{"compound": "Bi2SnTe4", "space_group": "R-3m", "method": "r2SCAN+rVV10", "computed electronic band gap [eV]": 0.66}
{"compound": "FeMo7S16", "space_group": "P-6m2", "method": "HSE06", "computed electronic band gap [eV]": 0.00}
{"compound": "KCuTe", "space_group": "P63/mmc", "method": "HSE06", "computed electronic band gap [eV]": 1.75}
{"compound": "Li2GeN2", "space_group": "I-42d", "method": "r2SCAN", "computed electronic band gap [eV]": 3.57}
{"compound": "Sr7PbTi12O32", "space_group": "Cm", "method": "HSE06", "computed electronic band gap [eV]": 3.66}
{"compound": "CrSn7O16", "space_group": "Immm", "method": "r2SCANh", "computed electronic band gap [eV]": 1.94}
{"compound": "La3N2Cl3", "space_group": "Cmcm", "method": "HSE06", "computed electronic band gap [eV]": 2.25}
{"compound": "Pd4GeAs", "space_group": "Pnma", "method": "HSE06", "computed electronic band gap [eV]": 0.00}
{"compound": "La7ScNb24O72", "space_group": "P1", "method": "HSE06", "computed electronic band gap [eV]": 3.53}
{"compound": "rhombohedral ZnIn2S4", "experiment": "band gap 2.86 eV (300 K, direct, allowed, optical)", "method": "G0W0 with spin-orbit coupling", "computed electronic band gap [eV]": 1.35}
{"compound": "CoMn(PO4)2", "space_group": "P21/m", "method": "r2SCAN+U", "computed electronic band gap [eV]": 0.99}
{"compound": "La3Pt2Cu", "space_group": "Pnma", "method": "r2SCAN+rVV10", "computed electronic band gap [eV]": 0.00}
{"compound": "ordered Cd0.2Zn0.8Te", "space_group": "I-4", "method": "DD-RSH-CAM with spin-orbit coupling", "computed electronic band gap [eV]": 2.21}
{"compound": "Li16BeFe8B7O32", "space_group": "C2", "method": "HSE06", "computed electronic band gap [eV]": 1.63}
{"compound": "Sc2CS", "space_group": "R-3m", "system": "start: HSE06", "method": "GW (G0W0@HSE06)", "computed electronic band gap [eV]": 0.51}
{"compound": "Rb2TiW3O12", "space_group": "R-3m", "method": "HSE06", "computed electronic band gap [eV]": 3.86}
{"compound": "IrAsTe", "space_group": "P213", "method": "DD-r2SCANH with spin-orbit coupling", "computed electronic band gap [eV]": 1.28}
{"compound": "LiCu15Zn8Ge8S32", "space_group": "P-4", "method": "r2SCANh", "computed electronic band gap [eV]": 1.59}
{"compound": "alpha-LiAlO2", "method": "r2SCAN", "computed electronic band gap [eV]": 7.51}
{"compound": "CuGeAsSe", "space_group": "Pca21", "method": "r2SCANh", "computed electronic band gap [eV]": 0.69}
{"compound": "NiGa14AlO24", "space_group": "P1", "method": "HSEsol", "computed electronic band gap [eV]": 2.62}
{"compound": "Cd2GeTe4", "space_group": "I-4", "method": "HSE06", "computed electronic band gap [eV]": 1.29}
{"compound": "wolframite-type ScTaO4", "system": "start: r²SCAN", "method": "GW (G0W0@r2SCAN)", "computed electronic band gap [eV]": 6.37}
{"compound": "In4Se3", "space_group": "Pnnm", "experiment": "band gap 0.65 eV", "method": "HSE06", "computed electronic band gap [eV]": 0.60}